Simulation summary

We ran r2SCAN on the (130) face of SrMg5Al2 [#71] and found that its E_vac − EF is 3.64 eV. We ran PBEsol on the (101) face of ScV2Al4 [#139] and found that its E_vac − EF is 4.50 eV.